First-principles data

Formula	Symmetry	Method	Mean Bader basin volume (Ca) [Å³]	Mean Bader basin volume (Cd) [Å³]	Mean Bader basin volume (O) [Å³]
Ca9 Cd1 O10	C2/m	r2SCAN	11.5	15.4	15.4